First-principles data

- cubic SeSi (F-43m): DFT-HSE06 (remark: doubtful: it includes the strain energy of another functional's geometry) ΔE (vs. Cmc21 phase) 882.2 meV per atom
- orthorhombic SiTe (Cmc21), starting from the P21 structure: RPA@r2SCAN ΔE (vs. Cmc21 phase) 0.020 meV per atom
- cubic MoP2 (Pa-3): WC (remark: doubtful: it includes the strain energy of another functional's geometry) ΔE (vs. Cmc21 phase) 891.8 meV per atom